Computed values

1. ruthenium diboride (110) deposited on copper tantalum selenide (110): r2SCAN+rVV10 (remark: this method failed a lab check: work of separation) work of separation (WoS) 1.05 J/m^2
2. platinum/cadmium selenide (0001) Schottky junction: r²SCAN interfacial energy 0.80 J/m^2